DFT results

We ran r²SCAN+U on Ba2CuMoO6 (I4/mmm) and found that its principal EFG component V$_{zz}$ at the Ba site is -0.141 ×10²¹ V/m², its quadrupole asymmetry parameter for barium is 0.02, its unsigned quadrupole coupling constant (QCC) of Ba is 0.805 MHz, its highest Ba NQR frequency is 0.403 MHz, its principal EFG component V$_{zz}$ at the Cu site is -18.9 ×10²¹ V/m² and its quadrupole asymmetry parameter for copper is 0.00.
When monoclinic BaCoTaO$_{5}$ (C2/c) is calculated with r²SCAN+U, the principal EFG component V$_{zz}$ at the Ba site is 18.0 ×10²¹ V/m², the quadrupole asymmetry parameter for barium is 0.07, the unsigned quadrupole coupling constant (QCC) of Ba is 103 MHz, the highest Ba NQR frequency is 51.4 MHz, the principal EFG component V$_{zz}$ at the Co site is -14.5 ×10²¹ V/m² and the quadrupole asymmetry parameter for cobalt is 0.66.
When tetragonal Ba$_{2}$LaPt (P4/nmm) is calculated with r2SCAN, the principal EFG component V$_{zz}$ at the La site is 6.81 ×10²¹ V/m², the quadrupole asymmetry parameter for lanthanum is 0.00, the unsigned quadrupole coupling constant (QCC) of La is 33.9 MHz and the highest La NQR frequency is 7.27 MHz.
We ran r2SCAN on tetragonal Y$_{2}$MgGa$_{2}$ (P4/mbm) and found that its principal EFG component V$_{zz}$ at the Y site is -5.77 ×10²¹ V/m², its quadrupole asymmetry parameter for yttrium is 0.77, its principal EFG component V$_{zz}$ at the Mg site is 0.52 ×10²¹ V/m², its quadrupole asymmetry parameter for magnesium is 0.00, its unsigned quadrupole coupling constant (QCC) of Mg is 2.51 MHz and its highest Mg NQR frequency is 0.753 MHz.
We ran r²SCAN+rVV10 on orthorhombic Y$_{3}$ZnC$_{3}$ (Pmma) and found that its principal EFG component V$_{zz}$ at the Zn site is -11.0 ×10²¹ V/m², its quadrupole asymmetry parameter for zinc is 0.06, its unsigned quadrupole coupling constant (QCC) of Zn is 32.4 MHz and its highest Zn NQR frequency is 9.70 MHz.
We ran r²SCAN+U on trigonal AcCrPuO$_{6}$ (P$\bar{3}$1c) and found that its principal EFG component V$_{zz}$ at the O site is -3.84 ×10²¹ V/m², its quadrupole asymmetry parameter for oxygen is 0.86, its unsigned quadrupole coupling constant (QCC) of O is 2.38 MHz and its highest O NQR frequency is 0.644 MHz.
When orthorhombic Sc$_{2}$PdPtGa$_{4}$ (Amm2) is calculated with r2SCAN, the principal EFG component V$_{zz}$ at the Pd site is 4.61 ×10²¹ V/m², the quadrupole asymmetry parameter for palladium is 0.14, the unsigned quadrupole coupling constant (QCC) of Pd is 73.6 MHz and the highest Pd NQR frequency is 22.0 MHz.
We ran r²SCAN+U+rVV10 on rhombohedral SrMn$_{3}$I$_{8}$ (R$\bar{3}$m) and found that its principal EFG component V$_{zz}$ at the Sr site is 0.96 ×10²¹ V/m², its quadrupole asymmetry parameter for strontium is 0.00, its unsigned quadrupole coupling constant (QCC) of Sr is 7.11 MHz, its highest Sr NQR frequency is 1.18 MHz, its principal EFG component V$_{zz}$ at the Mn site is -0.84 ×10²¹ V/m² and its quadrupole asymmetry parameter for manganese is 0.57.
We ran r2SCAN on monoclinic Y$_{2}$IrAl (P2$_{1}$/m) and found that its principal EFG component V$_{zz}$ at the Al site is -1.19 ×10²¹ V/m², its quadrupole asymmetry parameter for aluminum is 0.70, its unsigned quadrupole coupling constant (QCC) of Al is 4.22 MHz and its highest Al NQR frequency is 1.17 MHz.
We ran r2SCAN on trigonal Ti$_{3}$NbSn$_{2}$C$_{2}$ (P3m1) and found that its principal EFG component V$_{zz}$ at the Nb site is 2.59 ×10²¹ V/m², its quadrupole asymmetry parameter for niobium is 0.00, its unsigned quadrupole coupling constant (QCC) of Nb is 20.0 MHz and its highest Nb NQR frequency is 3.33 MHz.
When orthorhombic TaFeRhPt (Pmmm) is calculated with r2SCAN, the principal EFG component V$_{zz}$ at the Rh site is -3.89 ×10²¹ V/m² and the quadrupole asymmetry parameter for rhodium is 0.28.
When tetragonal RbTl$_{2}$ZnCl$_{5}$ (I4/mcm) is calculated with r²SCAN+rVV10, the principal EFG component V$_{zz}$ at the Zn site is -1.12 ×10²¹ V/m², the quadrupole asymmetry parameter for zinc is 0.00, the unsigned quadrupole coupling constant (QCC) of Zn is 3.31 MHz and the highest Zn NQR frequency is 0.993 MHz.
We ran r²SCAN+rVV10 on monoclinic Ti$_{2}$VTe$_{6}$ (C2/m) and found that its principal EFG component V$_{zz}$ at the Ti site is -2.80 ×10²¹ V/m², its quadrupole asymmetry parameter for titanium is 0.17, its unsigned quadrupole coupling constant (QCC) of Ti is 16.7 MHz, its highest Ti NQR frequency is 3.58 MHz, its principal EFG component V$_{zz}$ at the V site is -3.79 ×10²¹ V/m² and its quadrupole asymmetry parameter for vanadium is 0.89.
When monoclinic Sr$_{8}$In$_{2}$Ga (C2/m) is calculated with r2SCAN, the principal EFG component V$_{zz}$ at the In site is -7.93 ×10²¹ V/m², the quadrupole asymmetry parameter for indium is 0.71, the unsigned quadrupole coupling constant (QCC) of In is 148 MHz, the highest In NQR frequency is 23.6 MHz, the principal EFG component V$_{zz}$ at the Ga site is 2.79 ×10²¹ V/m² and the quadrupole asymmetry parameter for gallium is 0.04.
We ran r2SCAN on monoclinic Cu$_{5}$Si (Cm) and found that its principal EFG component V$_{zz}$ at the Si site is 1.87 ×10²¹ V/m² and its quadrupole asymmetry parameter for silicon is 0.40.
We ran r2SCAN on tetragonal Sc$_{2}$Cu$_{2}$In (P4/mbm) and found that its principal EFG component V$_{zz}$ at the Sc site is -2.24 ×10²¹ V/m², its quadrupole asymmetry parameter for scandium is 0.94, its unsigned quadrupole coupling constant (QCC) of Sc is 11.9 MHz, its highest Sc NQR frequency is 2.31 MHz, its principal EFG component V$_{zz}$ at the Cu site is -3.75 ×10²¹ V/m² and its quadrupole asymmetry parameter for copper is 0.65.